[PET-OMAD-S (machine-learned potential)] ordered Ga0.8Al0.2As(100) surface (Imm2), 6.0 Å film: γ_surf = 0.69 J m-2